compound; space group; theory; result; observed
BiSn4AsTe4; R-3m; HSE06 hybrid DFT; calculated band gap 0.00 eV; -
Sr2BN2Br; R-3m; HSE06 hybrid DFT; formation energy -1.48 eV per atom; -
Zr3TiOs3Si2; P-62m; r2SCAN meta-GGA; volume 16.6 Å³ per atom; -
Mg2NiMn3O8; C2/m; r2SCAN meta-GGA; "largest atomic moment 4.01 μB; magnetisation 0.24 T; lead of parallel spins over the best other order -98 meV per magnetic atom"; -
tetragonal ZrOS; -; HSE06 hybrid DFT; formation energy -2.67 eV per atom; -
Bi2Cd6O9; P2; r2SCAN meta-GGA; formation energy -1.19 eV per atom; -
cubic CoO; Fm-3m; DFT (HSE06); band gap of the HSE06 run from which G0W0 starts 3.49 eV; -
HoLuS3; Cmcm; r²SCAN+rVV10; volume 21.6 Å³ per atom; -
Cr2OCl2; C2/m; r²SCAN+U; magnetic moment 0.00 μB per atom; -
δ-P3N5; C2/c; GGA-PBE; formation energy 0.08 eV per atom; P3N5 (phase not stated): formation enthalpy -71.4 kcal/mol (298 K)
CsYbI3; Pnma; HSE06 hybrid DFT; calculated least direct gap 3.14 eV; -
Li3SbO4; P2/c; r2SCAN meta-GGA; bulk modulus 98 GPa; -